Bi3SbSe2Te4(010) surface in Cm, 6.4-Å-thick slab | GGA-PBEsol | surface energy 0.5 J/m2
bismuth oxide(0001) surface in R-3c, 6.9-Å-thick slab | MACE-MPA-0 (machine-learned potential) | surface energy 0.4 J/m2
CsCl-type MgRh in Pm-3m, (110) surface, 13.1 Å film | GGA-PBEsol | surface energy 1.7 J/m2
Ga5P4As(11-20) surface in R3m, 7.8-Å-thick slab | r²SCAN (remark: doubtful: it includes the strain energy of another functional's geometry) | surface energy 0.8 J/m2
TaNb2CN2 in Immm, (001) surface, 18.9 Å film | rev-vdW-DF2 (remark: doubtful: it includes the strain energy of another functional's geometry) | surface energy 2.1 J/m2
Na4SSe(101) surface in P4/mmm, 11.5-Å-thick slab | AM05 | surface energy 0.2 J/m2
B31 rhodium germanide(001) surface, 12.9-Å-thick slab | GGA-PBEsol | surface energy 1.8 J/m2
LiPd2Sb(110) surface in Fm-3m, 11.3-Å-thick slab | GGA-PBE | surface energy 0.7 J/m2
copper(111) surface in Fm-3m, 8.3-Å-thick slab | GGA-PBEsol | surface energy 1.6 J/m2; vs expt.: Cu (fcc, Fm-3m): mean surface energy = 1.75 J/m²
SrGa2Al2 in C2/m, (010) surface, 6.6 Å film | GGA-PBEsol | surface energy 0.9 J/m2
rutile GeO2 in P42/mnm, (100) surface, 11.1 Å film | GGA-PBEsol | surface energy 1.1 J/m2
fcc silver(111) surface, 14.4-Å-thick slab | GGA-PBE (remark: doubtful) | surface energy 0.7 J/m2; vs expt.: Ag (Fm-3m): mean surface energy = 1.14 J/m²
fcc lanthanum(001) surface in Fm-3m, 5.1-Å-thick slab | GGA-PBE (remark: doubtful: it includes the strain energy of another functional's geometry) | surface energy 0.7 J/m2
L21 NbRu2Al(110) surface, 8.6-Å-thick slab | DFT-LDA | surface energy 2.9 J/m2
2H-aluminum nitride(10-10) surface, 5.4-Å-thick slab | PBE+D3(BJ) (remark: doubtful: it includes the strain energy of another functional's geometry) | surface energy 2.6 J/m2
orthorhombic MgGeN2 in Pna21, (010) surface, 6.6 Å film | GGA-PBEsol | surface energy 1.8 J/m2
L12 PtAu3(111) surface, 4.7-Å-thick slab | SevenNet-l3i5 (machine-learned potential) | surface energy 0.9 J/m2
TaNiB2(001) surface in Pnma, 4.1-Å-thick slab | r²SCAN | surface energy 3.0 J/m2
VGeSn(010) surface in Fdd2, 6.7-Å-thick slab | r²SCAN (remark: doubtful: it includes the strain energy of another functional's geometry) | surface energy 0.9 J/m2
epsilon-indium sulfide(0001) surface, 8.9-Å-thick slab | GGA-PBEsol (remark: doubtful: it includes the strain energy of another functional's geometry) | surface energy 0.1 J/m2
Co2P in Pnma, (001) surface, 13.1 Å film | GGA-PBE (remark: doubtful: it includes the strain energy of another functional's geometry) | surface energy 1.9 J/m2
InGaPAs(11-20) surface in R3m, 4.1-Å-thick slab | PET-MAD-S 1.6 (machine-learned potential) | surface energy 0.6 J/m2
iron(II) fluoride(001) surface in P42/mnm, 7.1-Å-thick slab | GGA-PBEsol (remark: not the ground state) | surface energy 0.5 J/m2
CaMgC4(010) surface in Cm, 3.7-Å-thick slab | GGA-PBE | surface energy 0.3 J/m2
rocksalt magnesium oxide(001) surface, 6.3-Å-thick slab | PW91 | surface energy 0.9 J/m2; vs expt.: surface energy = 1.2 J/m² (rock-salt, (001) face)
rutile vanadium dioxide(100) surface in P42/mnm, 11.3-Å-thick slab | GGA-PBE (remark: doubtful: it includes the strain energy of another functional's geometry) | surface energy 0.4 J/m2
Mg2SSe(11-20) surface in R-3m, 9.4-Å-thick slab | r²SCAN (remark: doubtful: it includes the strain energy of another functional's geometry) | surface energy 0.9 J/m2
zircon-type bismuth vanadate(110) surface, 5.2-Å-thick slab | GGA-PBEsol | surface energy 0.5 J/m2
CoFe(11-20) surface in R-3m, 8.9-Å-thick slab | r²SCAN (remark: doubtful: it includes the strain energy of another functional's geometry) | surface energy 2.6 J/m2
Co in Fm-3m, (111) surface, 10.0 Å film | GGA-PBE (remark: doubtful: it includes the strain energy of another functional's geometry) | surface energy 2.1 J/m2; vs expt.: Co (Fm-3m): mean surface energy = 1.95 J/m² (solid-vapour, near melting point)
SnGeO4(100) surface in Cmmm, 9.8-Å-thick slab | RPBE (remark: doubtful: it includes the strain energy of another functional's geometry) | surface energy 0.8 J/m2
C54 TiSi2 in Fddd, (100) surface, 6.0 Å film | WC (remark: doubtful: it includes the strain energy of another functional's geometry) | surface energy 2.3 J/m2